Computed values

cubic AgSr [Pm-3m, #221]; r2SCAN+D3(BJ)+SOC; calculated bandgap energy: 0.0 eV
monoclinic BaHBrCl [Pm, #6], (001) in-plane biaxial strain of +0.5%; HSE06 hybrid DFT; calculated bandgap energy: 6.3 eV